r²SCAN+U+rVV10 predicts that FeAl2I8 (C2/m) has a mh* along b of 1.8 m₀, a valence-band hole effective mass at an angle of 28° to c of 3.8 m₀ and an effective mass of holes in a direction inclined at 5° to [10−1] of 6.7 m₀. r²SCAN predicts that Ag2UO2F4 (C2/m) has a mh* (∥ c) of 3.2 m₀, a mh* along b of 18 m₀ and a hole effective mass perpendicular to the bc plane of 30 m₀. r²SCAN+rVV10 predicts that C6H11Cl13N2Zn6 (C2) has a hole effective mass mh* at 5° from [100] of 24 m₀. r²SCAN+rVV10 predicts that Rb2ZnSnBr6 (R-3) has an ab-plane hole mass of 0.67 m₀ and a mh* (∥ c) of 0.70 m₀. r²SCAN+rVV10 gives PdTcBr6 (C2/m) an effective mass of holes in a direction inclined at 3° to [10−1] of 0.98 m₀, an effective mass of holes in a direction inclined at 2° to [101] of 14 m₀ and a mh* along b of 34 m₀. r²SCAN+U+rVV10 gives KMnCrCl6 (P-31c) an ab-plane hole mass of 10 m₀ and a mh* (∥ c) of 44 m₀. r²SCAN predicts that PbBi2MgO6 (R3) has an ab-plane hole mass of 4.4 m₀ and a mh* (∥ c) of 2.7 m₀. r²SCAN+U gives Mn3Fe5O12 (P1) a mh* (∥ c) of 13 m₀. r²SCAN+U predicts that Ba5Gd8Co4O21 (I4/m) has an ab-plane hole mass of 45 m₀ and a mh* (∥ c) of 4.0 m₀. r²SCAN predicts that BiRhO3 (R3c) has an ab-plane hole mass of 1.7 m₀ and a mh* (∥ c) of 1.5 m₀. r²SCAN gives SrZrN2 (R-3m) an ab-plane hole mass of 0.44 m₀ and a mh* (∥ c) of 1.1 m₀. r²SCAN gives AgCuF4 (P21/c) a mh* (∥ c) of 3.8 m₀, a mh* along b of 4.5 m₀ and a hole effective mass perpendicular to the bc plane of 18 m₀. r²SCAN+U predicts that CsMnF4·2H2O (C2/c) has a hole effective mass at 13° from the normal to the ab plane of 10 m₀, a hole effective mass mh* at 13° from [100] of 17 m₀ and a mh* along b of 31 m₀. r²SCAN+rVV10 predicts that Rb2Sr2US6 (C2/m) has a mh* along b of 1.5 m₀, a hole mass 5° off the bc-plane normal of 2.1 m₀ and a valence-band hole effective mass at an angle of 5° to c of 5.3 m₀. r²SCAN gives Ba4Nd4Zn3PtO15 (P63mc) an ab-plane hole mass of 17 m₀ and a mh* (∥ c) of 9.8 m₀. r²SCAN predicts that Sr3CuNb2O9 (C2/m) has a hole effective mass along [10−1] of 0.61 m₀, an effective mass of holes in a direction inclined at 22° to [101] of 14 m₀ and a mh* along b of 14 m₀. r²SCAN+rVV10 predicts that AuAlS2 (Pccm) has a mh* (∥ c) of 0.13 m₀, a mh* along b of 0.79 m₀ and a mh* (∥ a) of 2.6 m₀. r²SCAN gives Tl2Cu2TeO6 (C2/m) an effective mass of holes in a direction inclined at 7° to [10−1] of 0.78 m₀, a mh* along b of 2.3 m₀ and an effective mass of holes in a direction inclined at 19° to [101] of 2.6 m₀. r²SCAN+U predicts that Rb2CrO3 (C2/c) has a mh* (∥ c) of 9.4 m₀ and a mh* along b of 30 m₀. r²SCAN+U gives La3Fe4CmO12 (Pm) an effective mass of holes in a direction inclined at 21° to [101] of 1.0 m₀, an effective mass of holes in a direction inclined at 22° to [10−1] of 1.9 m₀ and a mh* along b of 4.1 m₀. r²SCAN+U predicts that Li3Mn2(HP2O7)(P2O7) (P1) has a hole mass 7° off the bc-plane normal of 42 m₀. r²SCAN+rVV10 predicts that Sr3BiP (Pnma) has a mh* along b of 0.62 m₀, a mh* (∥ a) of 1.2 m₀ and a mh* (∥ c) of 2.0 m₀. r²SCAN+U predicts that CaFeSn(PO4)3 (R3c) has an ab-plane hole mass of 1.7 m₀ and a mh* (∥ c) of 9.1 m₀. r²SCAN predicts that CsCdRhF6 (Imma) has a mh* (∥ a) of 1.8 m₀ and a mh* along b of 25 m₀. r²SCAN gives AlAs3O9 (Cc) a hole mass 10° off the bc-plane normal of 2.4 m₀ and a valence-band hole effective mass at an angle of 10° to c of 44 m₀. r²SCAN+U gives CeCm(PO4)2 (I-4m2) a mh* (∥ c) of 41 m₀. r²SCAN predicts that TlYBeF6 (P2_1/m) has a hole effective mass mh* at 2° from [100] of 2.0 m₀, a mh* along b of 2.5 m₀ and a hole effective mass at 2° from the normal to the ab plane of 30 m₀. r²SCAN+rVV10 gives Rb3BiCl6 (P21/c) a mh* along b of 5.1 m₀, a hole effective mass at 11° from the normal to the ab plane of 5.5 m₀ and a hole effective mass mh* at 11° from [100] of 6.9 m₀. r²SCAN+rVV10 predicts that RbNaCeS3 (P21/m) has a mh* along b of 1.9 m₀ and an effective mass of holes in a direction inclined at 6° to [10−1] of 10 m₀. r²SCAN+rVV10 predicts that C4H14N2O6P2Zn2 (P2_1/c) has a mh* (∥ c) of 5.0 m₀ and a mh* along b of 8.9 m₀. r²SCAN+rVV10 predicts that K4US5 (I4) has an ab-plane hole mass of 6.7 m₀ and a mh* (∥ c) of 7.0 m₀. r²SCAN+rVV10 gives LaAuSnTe3 (Cmcm) a mh* (∥ a) of 0.18 m₀, a mh* along b of 0.50 m₀ and a mh* (∥ c) of 1.4 m₀.